Computed values

We ran r²SCAN+rVV10 with HSE06 band edges on cubic Fe (110)/rhombohedral B6P (0001), coincidence cell 3 (remark: this method failed a lab check: a barrier's change between two metals on one substrate) and found that its electron barrier is 1.21 eV and its hole barrier is 1.99 eV. When PtSi/GaSb (110) is calculated with r²SCAN with HSE06 band edges (remark: this method failed a lab check: a barrier's change between two contacts on one III–V crystal; this method failed a lab check: a barrier's change between two nitrides or other such compounds on Si or Ge), the electron barrier is 0.397 eV and the hole barrier is 0.140 eV. When a Sb (0001) coating on SnO2 (110) (rutile structure) is calculated with r²SCAN+rVV10 with HSE06 band edges, the electron barrier is -0.567 eV. We ran r²SCAN+rVV10 with HSE06 band edges on monolayer WSi2N4 on Pt(110) (remark: this method failed a lab check: a barrier's change between two contacts, against spectra) and found that its electron barrier is 1.05 eV and its hole barrier is 1.65 eV. We ran r²SCAN+rVV10 with HSE06 band edges on pyrite-type PdAs2 (100)/orthorhombic Zn2SnO4 (001) [spinel (100)] (remark: this method failed a lab check: a barrier's change between two metals on one substrate) and found that its electron barrier is 0.226 eV and its hole barrier is 2.59 eV. We ran r²SCAN+rVV10 with HSE06 band edges on GdFeO3-type SrRuO3 (100)/orthorhombic Sr2Nb2O7 (010) (remark: this method failed a lab check: a barrier's change between two metals on one substrate) and found that its electron barrier is 0.166 eV and its hole barrier is 3.89 eV. When a Nb (110) coating on MgF2 (101) (rutile structure) is calculated with r²SCAN+rVV10 with HSE06 band edges, the electron barrier is 2.63 eV. When cubic Nb3Pt (100)/orthorhombic ZnSiN2 (010) is calculated with r²SCAN+rVV10 with HSE06 band edges (remark: this method failed a lab check: a barrier's change between two metals on one substrate), the electron barrier is 1.95 eV and the hole barrier is 2.93 eV.